First-principles data

Crystal & Symmetry & Method & Density of states within about 0.4 eV of the Fermi level [states/eV per atom] \\
\hline
monoclinic Ni₅As & C2/m, #12 & PBEsol & 1.292 \\
monoclinic ordered Hf₀.₅Zr₁.₂₅Ti₀.₂₅CN & C2/m, #12 & HISS & 0.234 \\